Simulation summary

Within r2SCAN on r2SCAN+rVV10 geometries, a C atom (in C12H31GaN3; bonded to 2 H, N and C; C-N 1.49 Å, C-C 1.51 Å; one of 2 alike) of reacted Ga(NEt2)3 (turned into C12H31GaN3 (with H from the slab, on O)) on low-cristobalite SiO2 (101) facet terminated by single silanols at 4.9/nm² (areal coverage of 0.61 per square nanometer) (remark: other products may be lower) is found to have a ground-state partial charge on C from Bader analysis of 0.33 e, a Bader charge on C in the core-hole state, including the charge of the hole of -0.76 e, an increase in the adsorbate's Bader electron population with the core hole (an overestimate of the charge transfer) of 0.07 and an initial-state ΔBE(C 1s) range across like atoms (max − min) of 0.12 eV.

A C atom (in C16H41HfN4, which has no bond to the surface; bonded to 2 H, N and C; C-N 1.50 Å, C-C 1.52 Å; one of 3 alike) of reacted Hf(NEt2)4 (turned into C16H41HfN4 (with H from the slab, with no bond to the surface)) on Ru(0001)-(1×1)-H with H in all fcc hollows (areal coverage of 0.63 per square nanometer) was studied in r2SCAN on r2SCAN+rVV10 geometries (remark: other products may be lower), where its ground-state partial charge on C from Bader analysis equals 0.27 e.

Within r2SCAN on r2SCAN+rVV10 geometries, a C atom (bonded to 3 H and Al; one of 2 alike) of intact adsorbed AlMe2Cl on clean monoclinic HfO2(001) surface (areal coverage of 0.95 per square nanometer) (remark: the surface is metastable, as it has a lower form; a bond of the surface opens) is found to have a ground-state partial charge on C from Bader analysis of -0.75 e, a Bader charge on C in the core-hole state, including the charge of the hole of -1.41 e, an increase in the adsorbate's Bader electron population with the core hole (an overestimate of the charge transfer) of 0.11 and an initial-state ΔBE(C 1s) range across like atoms (max − min) of 0.12 eV.

A C atom (bonded to H and 2 C, and to Zr of the surface; one of 3 alike) of intact adsorbed MgCp2 on bare monoclinic ZrO2(-111) (coverage 0.75 per nm²) was studied in r2SCAN on r2SCAN+rVV10 geometries (remark: partly dissociated, with a bond stretched by over 18%), where its ground-state partial charge on C from Bader analysis equals -0.23 e, its Bader charge on C in the core-hole state, including the charge of the hole equals -1.31 e, its increase in the adsorbate's Bader electron population with the core hole (an overestimate of the charge transfer) equals 0.21 and its initial-state ΔBE(C 1s) range across like atoms (max − min) equals 0.24 eV.

A C atom (in CH3Ga; bonded to 3 H and Ga) of the adsorbed product of the step O-H* + O-GaMe2* → (O)2GaMe* + CH4 (earlier: GaMe3 binds at O-H and loses Me as CH4) on α-Al2O3 (0001) (hydroxylated, bridging OH: 15.3 nm⁻²) (areal coverage of 0.73 per square nanometer) was studied in r2SCAN on r2SCAN+rVV10 geometries (remark: the product may have lower forms), where its ground-state partial charge on C from Bader analysis equals -0.39 e, its Bader charge on C in the core-hole state, including the charge of the hole equals -1.20 e and its increase in the adsorbate's Bader electron population with the core hole (an overestimate of the charge transfer) equals 0.20.

Within r2SCAN meta-GGA, P on the C site complexed with a Si vacancy (P_C–V_Si) in 4H-silicon carbide (4H polytype, charge -3, on the Si site with 4 C at 1.88 to 1.89 Å and the C site with 4 Si at 1.89 Å, atom: C with 3 Si at 1.78 Å, 2.1 Å from the defect) is found to have a ground-state q_Bader(C) of -2.62 e and a defect-induced change in the Bader charge on carbon of 0.11 e.